Calculated properties

| formula | functional | remark | result |
|---|---|---|---|
| Al0.1875Ga0.8125As0.5Sb0.5/GaAs0.375Sb0.625 on InP(001) | HSE06+SOC | - | conduction band offset E_c(second layer) − E_c(first layer) -0.110 eV; valence band offset E_v(first layer) − E_v(second layer) -0.235 eV; calculated energy gap of the first layer 0.993 eV; calculated energy gap of the second layer 0.648 eV |
| interface of β-Al1.5Ga0.5O3 with β-Al1.25Ga0.75O3 on β-Al1.5Ga0.5O3(−201) | a dielectric-dependent hybrid+SOC | - | conduction band offset E_c(second layer) − E_c(first layer) -0.191 eV; calculated energy gap of the first layer 7.043 eV; calculated energy gap of the second layer 6.748 eV |
| R-3m Ti5Al2C3(0001) on I4/mmm WSi2(110) | r²SCAN+rVV10 | - | work of separation per unit area 5.03 J/m2; minimum distance across the interface d_min 2.53 angstrom; ΔΦ (film relative to the substrate) 0.53 eV |
| Pd3B deposited on GaN (0001) | r2SCAN | - | energy per unit interface area 1.40 J/m2 |
| tetragonal CaMoO4 (112) on a tetragonal TeO2 (110) substrate | r²SCAN+rVV10 | - | work of separation per unit area 0.65 J/m2; minimum distance across the interface d_min 2.45 angstrom; potential step due to the interface dipole 0.41 eV |
| C54-structured TiSi2 (111) with an Ir (111) overlayer | r²SCAN+rVV10 | this method failed its lab check | interface separation energy 4.29 J/m2; W_adh (upper limit 2 × metal surface energy) 4.29 J/m2; angle of contact 62 deg |
| Ni(001) on GeO2(0001) (quartz structure) | r²SCAN+rVV10 | - | interfacial separation 1.60 angstrom |
| orthorhombic Ti3B4 (001) on a CaF2-type NiSi2 (110) substrate | r²SCAN+rVV10 | - | work of separation per unit area 3.19 J/m2; minimum distance across the interface d_min 2.08 angstrom; ΔΦ (film relative to the substrate) -1.03 eV |
| tetragonal YB4 (100) on a hexagonal SrIn2P2 (0001) substrate | r²SCAN+rVV10 | - | minimum distance across the interface d_min 2.26 angstrom; potential step due to the interface dipole -0.12 eV |
| chalcopyrite AgGaTe2 (101) on a chalcopyrite-type ZnSnSb2 (101) substrate, lattice match 2 | r²SCAN+rVV10 | - | work of separation per unit interface area 0.68 J/m2; closest atomic contact across the interface 2.62 angstrom; interface dipole barrier 0.42 eV |
| P63/mmc GaS(0001) on P-1 Te3SeO8(001) | r²SCAN+rVV10 | - | work of separation per unit area 0.19 J/m2; minimum distance across the interface d_min 3.21 angstrom; potential step due to the interface dipole 0.01 eV |
| tetragonal Ta3B2 (100) on a tetragonal Sr2TiO4 (110) substrate | r²SCAN+rVV10 | - | minimum distance across the interface d_min 1.94 angstrom; potential step due to the interface dipole 1.28 eV |
| quartz-structured GeO2 (0001) with a Sb (0001) overlayer | r²SCAN+rVV10 with HSE06 band edges | - | φ_Bn 0.30 eV |
| Ti5Si3 deposited on Si (001), with interfacial La | r²SCAN with HSE06 band edges | this method failed its lab check | φ_Bn 0.23 eV; φ_Bp 0.89 eV |
| F-43m InSb(110) on Ia-3 Pr2O3(110) | r²SCAN+rVV10 | - | work of separation per unit area 0.50 J/m2; minimum distance across the interface d_min 2.11 angstrom; potential step due to the interface dipole 1.28 eV |
| Gd3Si5 on Si(001), with segregated B | r2SCAN | - | energy per unit interface area 1.09 J/m2 |